When BaSrCa₂Pt (P4/mmm, tetragonal) is calculated with r2SCAN meta-GGA, the plasma frequency is 2.74 eV, the rms Fermi velocity ⟨v_F²⟩^(1/2) is 4.19 ×10⁵ m/s, the ρ_0λ product is 30.3 ×10⁻¹⁶ Ω m², the minimum unscreened plasma frequency is 2.58 eV, the largest intraband plasma frequency is 2.81 eV and the ρ_0λ along the best axis is 30.2 ×10⁻¹⁶ Ω m².
We ran r2SCAN meta-GGA on CaMg₆In₂ (P4/mmm, tetragonal) and found that its plasma frequency is 5.35 eV, its rms Fermi velocity ⟨v_F²⟩^(1/2) is 8.18 ×10⁵ m/s, its ρ_0λ product is 15.2 ×10⁻¹⁶ Ω m², its minimum unscreened plasma frequency is 4.28 eV, its largest intraband plasma frequency is 5.81 eV and its ρ_0λ along the best axis is 13.0 ×10⁻¹⁶ Ω m².
When Ca₂FeZnN (P4/mmm, tetragonal) is calculated with r2SCAN meta-GGA, the plasma frequency is 3.14 eV, the rms Fermi velocity ⟨v_F²⟩^(1/2) is 4.14 ×10⁵ m/s, the ρ_0λ product is 22.4 ×10⁻¹⁶ Ω m², the minimum unscreened plasma frequency is 2.51 eV, the largest intraband plasma frequency is 4.12 eV and the ρ_0λ along the best axis is 15.5 ×10⁻¹⁶ Ω m².
We ran r2SCAN meta-GGA on V₅GaB₂ (I4/mcm, tetragonal) and found that its plasma frequency is 2.44 eV, its rms Fermi velocity ⟨v_F²⟩^(1/2) is 2.40 ×10⁵ m/s, its ρ_0λ product is 20.8 ×10⁻¹⁶ Ω m², its minimum unscreened plasma frequency is 2.16 eV, its largest intraband plasma frequency is 2.57 eV and its ρ_0λ along the best axis is 19.2 ×10⁻¹⁶ Ω m².